MoReS₄ (space group P3̄m1, #164) was studied in DFT (LDA) (remark: doubtful: it includes the strain energy of another functional's geometry), where its formation energy equals -0.77 eV/atom.
Nb₄Si₄BiSb₃ (space group I4mm, #107) was studied in TM (remark: doubtful: it includes the strain energy of another functional's geometry), where its formation energy equals -0.53 eV/atom.
Within hybrid DFT (HSE06), NaClF6 (space group R-3) is found to have a formation energy of -0.99 eV/atom.
Within DFT (r2SCAN), BaPtZn₃ (space group Pm3̄m, #221) is found to have a formation energy of -0.50 eV/atom.
Within r2SCAN+SOC, RbKPb₂P₂ (space group P3m1, #156) is found to have a formation energy of -0.38 eV/atom.
Within PET-OMAD-S (machine-learned potential), Hg2Cd3Te5 (space group R3m) is found to have a formation energy of -0.28 eV/atom.
Within vdW-DF2, Ca₈Zn₆CdSn (space group Cmmm, #65) (remark: doubtful: it includes the strain energy of another functional's geometry) is found to have a formation energy of -0.44 eV/atom.
RuMn₂Al₃ (space group P4/mmm, #123) was studied in DFT (r2SCAN) (remark: doubtful), where its formation energy equals -0.47 eV/atom.
SnSTe (space group P3m1, #156) was studied in DFT (LDA), where its formation energy equals -0.23 eV/atom.
Within DFT (r2SCAN), Pb₂BeCd₃Se₆ (space group P3m1, #156) is found to have a formation energy of -0.58 eV/atom.
Ca2CeAgS4 (space group P2/m) was studied in MACE-MPA-0 (machine-learned potential), where its formation energy equals -1.66 eV/atom.
Zr₃MoCN₃ (space group P4/mmm, #123) was studied in DFT (r2SCAN), where its formation energy equals -1.34 eV/atom.